manganous sulfide (R-3m), neutral nitrogen interstitial, 28 atoms/cell
functional: PBEsol
largest displacement of a host atom: 0.768 Å

silver tetraiodobismuthate (Imma)
functional: revPBE
remark: doubtful: it includes the strain energy of another functional's geometry
E_f: -0.41 eV atom⁻¹

Hf₂ZrTaO₈ (Amm2), neutral interstitial tantalum, 24 atoms/cell
functional: r2SCAN
remark: doubtful
D(E) averaged from about 0.4 eV below to about 0.4 eV above EF: 0.263 states/eV per atom

CdI2-type iron dibromide, freestanding sheet, layer count 5
functional: r2SCAN
workfunction: 5.22 eV

HfO2 (Pca21), (100) surface, 10.4 Å film
functional: HSE06@PBE
EA: 2.43 eV
experiment: HfO2 (phase not stated): electron affinity = 2.7 eV

Pd (Fm-3m), (110) surface, 4.2 Å film
functional: PBEsol
remark: doubtful: it includes the strain energy of another functional's geometry
γ_surf: 1.99 J/m²
experiment: Pd (fcc, Fm-3m): mean surface energy = 2.1 J/m²

Bi₂Sb₂Se₃Te₃(010) slab (C2/m), 4.2-Å-thick slab
functional: PBEsol
γ_surf: 0.29 J/m²

CaGa₂As₂(11-20) slab (R-3m), 4.0-Å-thick slab
functional: HSE06
ionization potential: 4.38 eV

WMo₂(010) slab (Cmmm), 6.6-Å-thick slab
functional: PET-OMAD-S (machine-learned potential)
γ_surf: 3.31 J/m²

LiNiOS(11-20) slab (P3m1), 4.5-Å-thick slab
functional: BLYP
workfunction: 4.91 eV

Ge2SeTe (Cm)
functional: HSE06@PBE
calculated E_gap: 0.78 eV

Mn₂ZnAl(110) slab (P4/mmm), 3.8-Å-thick slab
functional: PBEsol
net spin moment: 1.68 Bohr magnetons per atom

Ruddlesden-Popper barium orthoplumbate(001) slab, 6.6-Å-thick slab
functional: LDA
remark: doubtful: it includes the strain energy of another functional's geometry
γ_surf: 0.85 J/m²

InGa₂Al₅N₈ (P-42m), neutral gallium on the aluminum site (site 2 of 2), 32-atom supercell, elemental reference states
functional: PBE
energy of formation: 1.88 eV

In2Ga2AlAs5 (R3m), (11-20) surface, 8.4 Å film
functional: PBE
EA: 3.95 eV

TiMo₂ (Fmmm), zirconium-on-titanium substitution, x_Zr = 25%
functional: PBEsol
a: 3.139 Å
b: 4.557 Å
lattice parameter c: 13.27 Å
average of the 8 shortest interatomic distances from the doping site: 2.764 Å
volumetric strain based on volume per atom: 2.726 %

BiSbSTe2 (R3m), sheet, 1 layer
functional: HSE06@PBE
calculated smallest direct gap: 1.545 eV

beta-anhydrous magnesium chloride (P-3m1), freestanding sheet, layer count 4
functional: HSE06@PBE
calculated E_gap: 7.09 eV
experiment: bulk MgCl2 (R-3m): band gap = 9.2 eV

MoNi, (101)-oriented slab, film thickness ~11 Å, {111}-oriented with respect to the parent cubic axes
functional: LDA
D(E) averaged from about 0.2 eV below to about 0.2 eV above EF: 1.002 states/eV per atom

Ge₄SSeTe₂ (Cm)
functional: PBEsol
a: 13.28 Å
b: 4.024 Å
lattice parameter c: 7.106 Å
ρ: 5.833 g/cm^3
mean nearest-neighbour (NN) spacing: 2.647 Å
interaxial angle β in the conventional cell: 99.91 degrees

In₃Al₂GaN₆ (C2/m)
functional: PET-OMat-S (machine-learned potential)
Voigt–Reuss–Hill shear modulus: 101.4 GPa
VRH Young's modulus: 257.9 GPa
highest Gamma-point phonon wavenumber of the calculated cell: 561.6 cm-1
energy of mixing ΔE_mix (reference states: InAlN₂ and InGaN₂, both in space group R-3m): 3.834 meV per atom

Al4BSb2As3 (Imm2)
functional: PBEsol
mean nearest-neighbor distance dNN(As): 2.397 Å

Ga₂TeS, freestanding sheet
functional: PBE
remark: doubtful
EA: 4.62 eV

Y₂TaNbO₈ (C2), neutral missing yttrium atom (site 1 of 2), 24-atom supercell, elemental reference states
functional: r2SCAN
remark: doubtful: it includes the strain energy of another functional's geometry
energy of formation: 15.97 eV

BiTe (P-3m1), S substituting for Te (site 2 of 3), 1 in 18
functional: LDA
calculated ε(lowest unoccupied) − ε(highest occupied): 0.049 eV

VSnS₄ (P2/m)
functional: HSE06
net spin moment: 0.17 Bohr magnetons per atom

Al₂InGaO₆(10-10) slab (P-3m1), 10.9-Å-thick slab
functional: LDA
ionization potential: 6.16 eV

LiC (Immm), aluminum-on-carbon substitution, -1.5% biaxial strain in the (100) plane, 1/16 doping
functional: revTPSS
total spin moment ms of the cell: 0.926 Bohr magnetons
maximum spin magnetic moment on a single atom: 0.085 Bohr magnetons

barium zirconium oxide (I4/mcm), neutral missing zirconium atom, 30-atom supercell, elemental reference states
functional: SevenNet-0 (machine-learned potential)
energy of formation: 15.64 eV

TaMoS4 (C2/m), sheet, 2 layers
functional: r2SCAN+D3(BJ)
mean nearest-neighbour (NN) spacing: 2.422 Å
thickness between the outermost atoms: 9.218 Å
mean interlayer d-spacing: 6.105 Å

CuSbPCl (P3m1), freestanding sheet, 1 layer thick
functional: PBEsol+D3
remark: doubtful
EA: 5.56 eV

InGaAlN₃(001) slab (P2₁), 14.7-Å-thick slab
functional: HSE06@PBE
EA: 4.16 eV